Simulation summary

r2SCAN run on ordered Ge₀.₂₅Si₀.₇₅ in P4̄m2, #115, molybdenum in an interstitial position (Moᵢ), ordered alloy finished: minimum Mo–Si interatomic distance in charge state 0 = 2.43 Å
HSE06 run on Si, substitutional molybdenum impurity (MoSi) finished: minimum Mo–Si interatomic distance in charge state 0 = 2.42 Å, off-center displacement of Mo (charge state 0) = 0.16 Å, minimum Mo–Si interatomic distance in charge state -1 = 2.37 Å, off-center displacement of Mo (charge state -1) = 0.11 Å